Compound; Space group; Case; Functional; Remark; Result
(110) ThTlTe₂Br surface; P2₁/m; 8.0 Å film; r2SCAN+SOC; -; valence band maximum below the vacuum level 5.77 eV
HfSnPtS₆; P312; 2D sheet, 2 layers; r2SCAN+rVV10; -; valence band maximum below the vacuum level 6.85 eV
FeCo2Pt3Ni2; P4mm; (110) surface, 9.4 Å film; r2SCAN; -; net spin moment 1.25 μB/atom
(112̄0) ZnAlPS surface; R3m; 5.7 Å film; HSE06; -; surface energy 0.78 J m⁻²
Ba2CuZn; P63/mmc; (10-11) surface, 11.2 Å film; BEEF-vdW; doubtful: it includes the strain energy of another functional's geometry; surface energy 0.55 J m⁻²
ZrSnPtSe₄S₂; Cm; -; r2SCAN+rVV10; -; "mh* (harmonic average over directions) 0.565 m₀; enthalpy of mixing ΔH_mix from the Cm end members ZrSnPtS₆ and ZrSnPtSe₆ 2.897 meV atom⁻¹"
Rh7Sn; Fm-3m; Si substituting for Sn, 1 in 4; HSE06; -; electronic density of states near the Fermi level (within about 0.4 eV) 0.722 states/eV per atom
Li₄SO₃H₄; Pm; -; AM05; doubtful: the cell and its end members may not have kept one structure; enthalpy of mixing ΔH_mix from the Ama2 end members LiOH and LiSH 29.34 meV atom⁻¹